- ZrZn₂F₈ [#12]: r²SCAN maximum phonon wavenumber 635 cm^-1, maximum ωLO(Γ) 635 cm^-1, DOS-weighted average phonon frequency ωav 263 cm^-1, Debye temperature from the mean phonon frequency 504 K, width of the widest forbidden frequency range between phonon bands 52 cm^-1, energy of zero-point lattice vibrations 48.9 meV per atom
- InMoO4 [P21/c]: r2SCAN+U maximum phonon wavenumber 809 cm^-1, maximum ωLO(Γ) 802 cm^-1, DOS-weighted average phonon frequency ωav 363 cm^-1, Debye temperature from the mean phonon frequency 696 K, width of the widest forbidden frequency range between phonon bands 7 cm^-1, energy of zero-point lattice vibrations 67.5 meV per atom
- Ga₂NiS₄ [#5]: r²SCAN maximum phonon wavenumber 400 cm^-1, maximum ωLO(Γ) 400 cm^-1, DOS-weighted average phonon frequency ωav 227 cm^-1, Debye temperature from the mean phonon frequency 436 K, width of the widest forbidden frequency range between phonon bands 27 cm^-1, energy of zero-point lattice vibrations 42.2 meV per atom
- ReCs₃O₅ [#63]: r²SCAN maximum phonon wavenumber 879 cm^-1
- MoCaF₆ [#148]: r2SCAN+U maximum phonon wavenumber 667 cm^-1, maximum ωLO(Γ) 667 cm^-1, DOS-weighted average phonon frequency ωav 253 cm^-1, Debye temperature from the mean phonon frequency 486 K, width of the widest forbidden frequency range between phonon bands 39 cm^-1, energy of zero-point lattice vibrations 47.1 meV per atom
- AlGa₂MnS₆ [#15]: r²SCAN (remark: may be too low, without LO-TO splitting) maximum phonon wavenumber 417 cm^-1
- CuSeF [#12]: r2SCAN+rVV10 maximum phonon wavenumber 318 cm^-1, DOS-weighted average phonon frequency ωav 180 cm^-1, Debye temperature from the mean phonon frequency 346 K, width of the widest forbidden frequency range between phonon bands 0 cm^-1, energy of zero-point lattice vibrations 33.6 meV per atom, constant-volume specific heat (Cv, 298 K) 0.430 kJ/(kg K)
- Co3TeO8 [R-3m]: r2SCAN+U+rVV10 (remark: may be too low, without LO-TO splitting) maximum phonon wavenumber 678 cm^-1
- SrAgO2 [C2/m]: r²SCAN maximum phonon wavenumber 571 cm^-1, maximum ωLO(Γ) 571 cm^-1, DOS-weighted average phonon frequency ωav 250 cm^-1, Debye temperature from the mean phonon frequency 479 K, width of the widest forbidden frequency range between phonon bands 32 cm^-1, energy of zero-point lattice vibrations 46.4 meV per atom
- Y3Ag4InS8 [R-3m]: r2SCAN+rVV10 (remark: may be too low, without LO-TO splitting) maximum phonon wavenumber 312 cm^-1
- DyPS₄ [#142]: r²SCAN maximum phonon wavenumber 604 cm^-1, maximum ωLO(Γ) 603 cm^-1, DOS-weighted average phonon frequency ωav 251 cm^-1, Debye temperature from the mean phonon frequency 481 K, width of the widest forbidden frequency range between phonon bands 123 cm^-1, energy of zero-point lattice vibrations 46.6 meV per atom
- CuHfGe [#139]: r²SCAN maximum phonon wavenumber 252 cm^-1, DOS-weighted average phonon frequency ωav 158 cm^-1, Debye temperature from the mean phonon frequency 304 K, width of the widest forbidden frequency range between phonon bands 20 cm^-1, energy of zero-point lattice vibrations 29.4 meV per atom, constant-volume specific heat (Cv, 298 K) 0.225 kJ/(kg K)